orthorhombic ScSbSeTe₂ in Imm2, #44 was studied in PET-MAD-S 1.6 (machine-learned potential), where its formation energy equals -0.6 eV/atom. tetragonal InLiTe₂ in P4/mmm, #123 was studied in DFT-PBEsol, where its volume equals 26 Å³/atom. tetragonal TaN in I4₁md, #109 was studied in DFT-r2SCAN, where its formation energy equals -1.3 eV/atom. Measurements on TaN (phase not stated) find a formation enthalpy of -252.4 kJ/mol (298 K). tetragonal Fe₂CaAs₂ in I4/mmm, #139 (fixed CaPd₂As₂ cell) was studied in DFT-PBEsol (remark: doubtful), where its net magnetic moment equals 0.5 μB/atom.